Computed values

DFT (r2SCAN) predicts that an O atom (bonded to 1 In, 2 Ga and 1 Zn; 3.53 Å from the defect) at an O vacancy holding one H (charge -1; as H on metal; the missing O was bonded to 3 In and 1 Ga; nearest metals In at 1.6 Å, In at 1.8 Å, In at 2.2 Å, Zn at 3.5 Å and Ga at 3.6 Å) in amorphous InGaZnO4 (remark: such values missed their lab check; a learned potential made the glass; metals trap two of the electrons, and in HSE06 such forms are almost never as stable as charge +1) has a quadrupole coupling C_Q of ¹⁷O of -2.40 MHz and a field-gradient asymmetry η of 0.77.